formula & space group & system & method & volume [Å³/atom] \\
\hline
rhombohedral Sn2Si3CGe4 & R3m, no. 160 & (0001) plane strained biaxially by +3% & PET-OMAD-S (machine-learned potential) & 22.4 \\